DFT results

With B2GP-PLYP-D3(BJ)//ωB97X-D3(BJ), we obtain for the reaction MoCl(OH)(g) + e⁻ → MoCl(g) + OH⁺(g) + 2e⁻ (remark: not checked against measurements) a thermochemical threshold Eth(0 K) of 17.02 eV. With B2GP-PLYP-D3(BJ)//ωB97X-D3(BJ), we obtain for the gas-phase DEA reaction AlH(NH3) + e⁻ → Al(NH3) + H⁻ (remark: not checked against measurements; a structure keeps a stray imaginary mode) a thermochemical threshold Eth(0 K) of 2.48 eV. With ωB97M-V//ωB97X-D3(BJ), we obtain for the gas-phase ion-pair formation e⁻ + IrCp(NMe3) → IrCp⁻ + NMe3⁺ + e⁻ (remark: not checked against measurements) a thermochemical threshold Eth(0 K) of 8.42 eV. With r2SCAN-D4//ωB97X-D3(BJ), we obtain for the gas-phase DEA reaction MoCl2I + e⁻ → MoClI + Cl⁻ (remark: not checked against measurements) a thermochemical threshold Eth(0 K) of 0.44 eV. With r2SCAN-D4//ωB97X-D3(BJ), we obtain for the reaction MoO2Cl2(AsH3)(g) + e⁻ → MoOCl2(AsH3)⁻(g) + O(g) (remark: not checked against measurements) a thermochemical threshold Eth(0 K) of 4.12 eV. With B2GP-PLYP-D3(BJ)//ωB97X-D3(BJ), we obtain for the gas-phase electron-impact dissociative ionization e + H2SO4 → SO2(OH)⁺ + OH + 2e (parent molecule: sulfuric acid) (remark: not checked against measurements) a thermochemical threshold Eth(0 K) of 13.29 eV. Calculations on the gas-phase dissociative electron attachment e⁻ + MgH(NMe2) → Mg(NMe2) + H⁻ with ωB97M-V//ωB97X-D3(BJ) (remark: not checked against measurements) yield a thermochemical threshold Eth(0 K) of 2.31 eV. Calculations on the gas-phase dissociative electron attachment e⁻ + GaMe(CF3) → Ga(CF3) + CH3⁻ with B2GP-PLYP-D3(BJ)//ωB97X-D3(BJ) (remark: not checked against measurements) yield a thermochemical threshold Eth(0 K) of 1.33 eV. With PBE0-D3(BJ)//ωB97X-D3(BJ), we obtain for dissociative attachment of a free electron to an isolated RuF molecule to form Ru⁻ and F (remark: not checked against measurements; includes a large, rough spin-orbit shift; an atom's spin-orbit lowering may be too small) a thermochemical threshold Eth(0 K) of 3.42 eV. With B2GP-PLYP-D3(BJ)//ωB97X-D3(BJ), we obtain for the gas-phase dissociative electron attachment e⁻ + GeMe(OMe) → Ge(OMe)⁻ + CH3 (remark: not checked against measurements) a thermochemical threshold Eth(0 K) of 2.13 eV. Calculations on dissociative electron ionisation of an isolated BF3(NH3) molecule giving neutral BF2(NH3), F⁺ and 2 outgoing electrons with ωB97M-V//ωB97X-D3(BJ) (remark: not checked against measurements) yield a thermochemical threshold Eth(0 K) of 24.85 eV. Calculations on the reaction LaCl3(g) + e⁻ → LaCl2⁺(g) + Cl⁻(g) + e⁻ with B2GP-PLYP-D3(BJ)//ωB97X-D3(BJ) (remark: not checked against measurements) yield a thermochemical threshold Eth(0 K) of 7.68 eV. With B2GP-PLYP-D3(BJ)//ωB97X-D3(BJ), we obtain for the gas-phase ion-pair formation e⁻ + Zn(NCO) → Zn⁺ + NCO⁻ + e⁻ (remark: not checked against measurements) a thermochemical threshold Eth(0 K) of 7.76 eV. With ωB97M-V//ωB97X-D3(BJ), we obtain for the gas-phase ion-pair formation e⁻ + SiH3Me → SiH3⁺ + CH3⁻ + e⁻ (remark: not checked against measurements) a thermochemical threshold Eth(0 K) of 11.74 eV. Calculations on the gas-phase dissociative electron attachment e⁻ + guan → CH3CHNC(N(CH3)2)NCH(CH3)2 + CH3⁻ (parent molecule: the neutral radical of the N,N'-diisopropyl-2-dimethylamidoguanidinato ligand) with PBE0-D3(BJ)//ωB97X-D3(BJ) (remark: not checked against measurements) yield a thermochemical threshold Eth(0 K) of 1.07 eV. With CCSD(T)//ωB97X-D3(BJ), we obtain for the gas-phase dissociative ionization e⁻ + Mo(OMe) → Mo⁺ + OCH3 + 2 e⁻ (remark: not checked against measurements) a thermochemical threshold Eth(0 K) of 10.15 eV. With PBE0-D3(BJ)//ωB97X-D3(BJ), we obtain for the gas-phase dissociative electron attachment e⁻ + Li(MeCp) → Li + MeCp⁻ (remark: not checked against measurements) a thermochemical threshold Eth(0 K) of 1.80 eV. Calculations on the gas-phase dissociative ionization e⁻ + Fe(CO)3(SMe2) → Fe(CO)2(SMe2) + CO⁺ + 2 e⁻ with B2GP-PLYP-D3(BJ)//ωB97X-D3(BJ) (remark: not checked against measurements; a ground state's spin is unsure; spin-contaminated; an electronic state is unsure) yield a thermochemical threshold Eth(0 K) of 16.07 eV. Calculations on the gas-phase ion-pair formation e⁻ + Co(SiCl3)(CO)2 → Co(SiCl3)(CO)⁻ + CO⁺ + e⁻ with r2SCAN-D4//ωB97X-D3(BJ) (remark: not checked against measurements; a ground state's spin is unsure) yield a thermochemical threshold Eth(0 K) of 12.80 eV. Calculations on dissociative electron ionisation of an isolated GeCl3(NSi2H6) molecule giving neutral GeCl2(NSi2H6), Cl⁺ and 2 outgoing electrons with ωB97M-V//ωB97X-D3(BJ) (remark: not checked against measurements) yield a thermochemical threshold Eth(0 K) of 16.88 eV. With ωB97M-V//ωB97X-D3(BJ), we obtain for the gas-phase dissociative electron attachment e⁻ + ZnEt(OMe) → ZnEt + OCH3⁻ (remark: not checked against measurements) a thermochemical threshold Eth(0 K) of 2.15 eV. With CCSD(T)//ωB97X-D3(BJ), we obtain for the gas-phase ion-pair formation e⁻ + HfH2Cl → HfHCl⁺ + H⁻ + e⁻ (remark: not checked against measurements) a thermochemical threshold Eth(0 K) of 9.64 eV. With r2SCAN-D4//ωB97X-D3(BJ), we obtain for the gas-phase ion-pair formation e⁻ + TaEtCl4 → TaEtCl3⁺ (rearranged) + Cl⁻ + e⁻ (remark: not checked against measurements) a thermochemical threshold Eth(0 K) of 6.95 eV. With B2GP-PLYP-D3(BJ)//ωB97X-D3(BJ), we obtain for the gas-phase dissociative electron attachment e⁻ + Hf(MeCp)(NMe2) → Hf(MeCp) + NMe2⁻ (remark: not checked against measurements; a ground state's spin is unsure; spin-contaminated) a thermochemical threshold Eth(0 K) of 3.51 eV. With ωB97M-V//ωB97X-D3(BJ), we obtain for the dissociative (e,2e) reaction of gas-phase SiF(OSiH3) leading to neutral SiF and structurally rearranged SiH3O⁺ (remark: not checked against measurements) a thermochemical threshold Eth(0 K) of 11.85 eV. With ωB97M-V//ωB97X-D3(BJ), we obtain for the gas-phase dissociative electron attachment e⁻ + ZnMe(SMe) → Zn(SMe)⁻ + CH3 (remark: not checked against measurements) a thermochemical threshold Eth(0 K) of 1.45 eV. With r2SCAN-D4//ωB97X-D3(BJ), we obtain for the reaction PbI4(g) + e⁻ → PbI3⁻(g) + I(g) (remark: not checked against measurements) a thermochemical threshold Eth(0 K) of -2.70 eV. With CCSD(T)//ωB97X-D3(BJ), we obtain for the gas-phase dissociative electron attachment e⁻ + TeMe(SH) → Te(SH)⁻ + CH3 (remark: not checked against measurements) a thermochemical threshold Eth(0 K) of 0.13 eV. With B2GP-PLYP-D3(BJ)//ωB97X-D3(BJ), we obtain for the gas-phase ion-pair formation e⁻ + Si(NMe2)(OMe)2 → Si(NMe2)(OMe)⁺ + OCH3⁻ + e⁻ (remark: not checked against measurements) a thermochemical threshold Eth(0 K) of 9.21 eV. Calculations on HfFCl⁺ formation from gas-phase HfF2Cl (e⁻ + HfF2Cl → HfFCl⁺ + F + 2e⁻) with r2SCAN-D4//ωB97X-D3(BJ) (remark: not checked against measurements) yield a thermochemical threshold Eth(0 K) of 14.40 eV. Calculations on the gas-phase dissociative ionization e⁻ + TiCp(NH2) → TiCp⁺ + NH2 + 2 e⁻ with PBE0-D3(BJ)//ωB97X-D3(BJ) (remark: not checked against measurements) yield a thermochemical threshold Eth(0 K) of 9.64 eV. Calculations on MoOCl2⁺ formation from gas-phase MoOCl3 (e⁻ + MoOCl3 → MoOCl2⁺ + Cl + 2e⁻) with B2GP-PLYP-D3(BJ)//ωB97X-D3(BJ) (remark: not checked against measurements) yield a thermochemical threshold Eth(0 K) of 12.46 eV.